Simulation summary

According to DFT (PBEsol), the neutral indium vacancy in In5PdLa (P4/mmm) has a change of the net moment by a vacancy of 0.00 μB. At the DFT (r2SCAN) level, the neutral aluminum vacancy in Al2ZnGeN4 (Pmn2_1) shows a change of the net moment by a vacancy of 3 μB. According to DFT (r2SCAN), a neutral O vacancy in CaHf(PO4)2 (C2/m) has a change of the net moment by a vacancy of 0.00 μB. According to r²SCAN+rVV10, the neutral selenium vacancy in Hg2MgSe3 (Imm2) has a change of the net moment by a vacancy of 0.00 μB. At the r²SCAN+U level, the neutral iron vacancy in Mo6Fe6LaSr11O36 (P1) shows a change of the net moment by a vacancy of -4 μB. According to DFT (PBEsol), the neutral nitrogen vacancy in rock-salt TiN has a change of the net moment by a vacancy of 0.00 μB. At the DFT (r2SCAN) level, the neutral thallium vacancy in TlHo (Pm-3m) (remark: 4f moments left out) shows a change of the net moment by a vacancy of 0.00 μB. According to DFT (r2SCAN), the neutral silicon vacancy in Gd2BaSi3O10 (P2_1/m) has a change of the net moment by a vacancy of 0.00 μB.